- Al<sub>3</sub>CoTaTi (Amm2): DFT (PBEsol) formation energy from the elements -0.31 eV per atom
- ordered Hf<sub>0.5</sub>Zr<sub>0.5</sub>Cl<sub>4</sub> (P2): r2SCAN meta-GGA (remark: doubtful: it includes the strain energy of another functional's geometry) formation energy from the elements -2.11 eV per atom